Within DFT (r2SCAN), the (311) face of rock-salt PbSe (space group Fm-3m) is found to have a surface energy σ of 0.3 J/m².